Computed values

compound	case	functional	remark	energy change on moving the solute from its most stable site in bulk Mo to this site (negative if bound) [eV]
O interstitial at the asymmetric Σ33 (-2 -13 5)/(-3 -3 2) grain boundary in bcc Mo (misorientation angle 33.6°)	rank 66 among 90 sites, lowest MLIP energy first, solute density 0.72 nm⁻²	RPBE	not checked against measurements	-0.57